Computed values

Ba9Ge3N10 (P63/m) was studied in r2SCAN meta-GGA, where its magnetic moment equals 0.00 μB/atom. Within r2SCAN+D4, La12H(NH)(NH2)3As10 (P1) is found to have a density of 5.59 g/cm³ and an energy above competing phases of 27 meV/atom. A (105)-oriented surface of AcSi2 (I41/amd) was studied in r2SCAN+rVV10, where its work function equals 3.47 eV. Within r2SCAN+rVV10, InGaTeSe (P63mc) is found to have a bulk modulus of 27 GPa.